## wurtzite GaN (P63mc), Sc on Ga's site next to interstitial H, charge -1, Cs symmetry, local vibrational mode: the 3rd highest of 4
r2SCAN results
change in harmonic wavenumber upon deuteration at the defect's H site: -314.5 1/cm
harmonic frequency ratio r = ω(H)/ω(D) for deuterium substitution of the defect's hydrogen: 1.356

## monoclinic hafnium dioxide, Hᵢ-Nᵢ pair, charge 0, C1 symmetry, local vibrational mode: the highest of 4, mainly a stretch of N-H
r2SCAN results
change in harmonic wavenumber upon deuteration at the defect's H site: -915.7 1/cm
harmonic frequency ratio r = ω(H)/ω(D) for deuterium substitution of the defect's hydrogen: 1.369
isotopic shift in harmonic frequency on replacing the defect's ¹⁴N with ¹⁵N: -7.3 1/cm

## 4H-silicon carbide (P6₃mc, no. 186), Cᵢ-Cᵢ pair, 4H polytype, charge 0, Cs symmetry, local vibrational mode: the 4th highest of 7, mostly of atoms other than the defect's C and C
r2SCAN results
remark: may lie within the host's longitudinal optical band
¹²C→¹³C isotope shift of the harmonic frequency for one C atom 1.44 Å from the defect's C: -21.8 1/cm

## alpha-quartz silicon dioxide, B_Si-Kᵢ pair, charge 0, C1 symmetry, local vibrational mode: the highest of 2, in a phonon gap
r2SCAN results
remark: its lab check passed, but had no case like this; the structure may be metastable in r2SCAN
change in harmonic wavenumber when the defect's boron-11 atom is replaced by boron-10: 11.1 1/cm

## beta-silicon nitride (P6₃/m, no. 176), Ge_Si-Hᵢ pair, charge +1, C1 symmetry, local vibrational mode: the highest of 4, mainly a stretch of N-H
r2SCAN results
remark: rough, as the stretch pulls hard on its neighbours
change in harmonic wavenumber upon deuteration at the defect's H site: -659.5 1/cm
harmonic frequency ratio r = ω(H)/ω(D) for deuterium substitution of the defect's hydrogen: 1.362
harmonic wavenumber shift Δν for ¹⁵N-for-¹⁴N substitution at one nitrogen atom 1.07 Å from the defect's hydrogen: -5.6 1/cm

## diamond cubic Si (Fd-3m), C on Si's site next to interstitial H, charge -1, C3v symmetry, local vibrational mode: the highest of 4, mainly a stretch of C-H
r2SCAN results
remark: rough, as the stretch pulls hard on its neighbours
change in harmonic wavenumber upon deuteration at the defect's H site: -595.2 1/cm
harmonic frequency ratio r = ω(H)/ω(D) for deuterium substitution of the defect's hydrogen: 1.361
harmonic isotope shift ν(¹³C) − ν(¹²C) for substitution of the defect C atom: -6.5 1/cm

## ordered Hf₀.₅Zr₀.₅O₂ (Pc, no. 7), Ta_Hf-Hᵢ pair, polar orthorhombic phase, Hf and Zr in alternate (001) planes, charge -2, C1 symmetry, local vibrational mode: the 2nd highest of 3
r2SCAN results
change in harmonic wavenumber upon deuteration at the defect's H site: -371.4 1/cm
harmonic frequency ratio r = ω(H)/ω(D) for deuterium substitution of the defect's hydrogen: 1.381

## corundum (aluminium oxide), C_Al-Hᵢ pair, charge 0, C3 symmetry, local vibrational mode: the 2nd highest of 4, a bend or wag of H across its bond to C, 2-fold degenerate
r2SCAN results
change in harmonic wavenumber upon deuteration at the defect's H site: -370.5 1/cm
harmonic frequency ratio r = ω(H)/ω(D) for deuterium substitution of the defect's hydrogen: 1.354

## tetragonal rutile stannic oxide, Hᵢ, charge +1, Cs symmetry, local vibrational mode: the 2nd highest of 3, a bend or wag of H across its bond to O
r2SCAN results
change in harmonic wavenumber upon deuteration at the defect's H site: -319.8 1/cm
harmonic frequency ratio r = ω(H)/ω(D) for deuterium substitution of the defect's hydrogen: 1.376
Δω_harm (¹⁶O → ¹⁸O at an O site 0.99 Å from the defect H): -1.9 1/cm

## 2H-tungsten diselenide, N_Se-Ta_W pair, 2H polytype, at the measured lattice, charge -1, Cs symmetry, local vibrational mode: the 2nd highest of 4
r2SCAN results
isotopic shift in harmonic frequency on replacing the defect's ¹⁴N with ¹⁵N: -18.7 1/cm

## h-boron nitride (P6₃/mmc, no. 194), V_B-Hᵢ pair, at the measured lattice, charge 0, Cs symmetry, local vibrational mode: the only one, mainly a stretch of N-H
r2SCAN results
change in harmonic wavenumber upon deuteration at the defect's H site: -889.2 1/cm
harmonic frequency ratio r = ω(H)/ω(D) for deuterium substitution of the defect's hydrogen: 1.365
harmonic wavenumber shift Δν for ¹⁵N-for-¹⁴N substitution at one nitrogen atom 1.02 Å from the defect's hydrogen: -7.5 1/cm

## monoclinic ZrO2 (P21/c), Si on Zr's site next to Ti on Zr's site, charge 0, C1 symmetry, local vibrational mode: the highest of 3, mainly a stretch of O-Si
r2SCAN results
remark: its lab check passed, but had no case like this; the structure may be metastable in r2SCAN
isotopic shift Δν in the harmonic approximation (³⁰Si relative to ²⁸Si at the Si atom of the defect): -10.7 1/cm
Δω_harm (¹⁶O → ¹⁸O at an O site 1.64 Å from the defect Si): -15.2 1/cm

## diamond-cubic Ge (Fd-3m), interstitial C, at the measured lattice, charge 0, Cs symmetry, local vibrational mode: the 2nd highest of 3
r2SCAN results
remark: the ground state's spin is unsure
harmonic isotope shift ν(¹³C) − ν(¹²C) for substitution of the defect C atom: -26.5 1/cm

## molybdenite (molybdenum(IV) sulfide) (P6₃/mmc, no. 194), N_S-Hᵢ pair, 2H polytype, at the measured lattice, charge 0, C3v symmetry, local vibrational mode: the highest of 5, mainly a stretch of N-H
r2SCAN results
change in harmonic wavenumber upon deuteration at the defect's H site: -925.3 1/cm
harmonic frequency ratio r = ω(H)/ω(D) for deuterium substitution of the defect's hydrogen: 1.366
isotopic shift in harmonic frequency on replacing the defect's ¹⁴N with ¹⁵N: -7.9 1/cm

## zinc-blende gallium(III) arsenide (F4̄3m, no. 216), Si_As-Hᵢ pair, charge 0, nearly C3v symmetry, local vibrational mode: the 6th highest of 6, shared by the defect's H and Si
r2SCAN results
isotopic shift Δν in the harmonic approximation (³⁰Si relative to ²⁸Si at the Si atom of the defect): -1.6 1/cm

## HfSiO4 (I41/amd), B on Si's site next to F on O's site, charge 0, Cs symmetry, local vibrational mode: the highest of 3
r2SCAN results
remark: its lab check passed, but had no case like this
change in harmonic wavenumber when the defect's boron-11 atom is replaced by boron-10: 41.0 1/cm
Δω_harm (¹⁶O → ¹⁸O at an O site 1.39 Å from the defect B): -7.4 1/cm

## cuprite (dicopper oxide), N_O, charge -1, Td symmetry, local vibrational mode: the only one, 3-fold degenerate
r2SCAN results
remark: its lab check passed, but had no case like this
isotopic shift in harmonic frequency on replacing the defect's ¹⁴N with ¹⁵N: -18.5 1/cm

## β-Ga2O3 (C2/m), N on O's site, charge -1, at a 4-fold site of O, Cs symmetry, local vibrational mode: the only one, mainly a stretch of Ga-N
r2SCAN results
remark: its lab check passed, but had no case like this; may lie within the host's longitudinal optical band
isotopic shift in harmonic frequency on replacing the defect's ¹⁴N with ¹⁵N: -19.9 1/cm
Δω_harm (¹⁶O → ¹⁸O at a nearby O site): -4.3 1/cm

## bixbyite yttrium(III) oxide, Hf_Y-N_O pair, charge +1, C1 symmetry, local vibrational mode: the only one, mainly a stretch of Hf-N
r2SCAN results
remark: its lab check passed, but had no case like this; may lie within the host's longitudinal optical band
isotopic shift in harmonic frequency on replacing the defect's ¹⁴N with ¹⁵N: -7.9 1/cm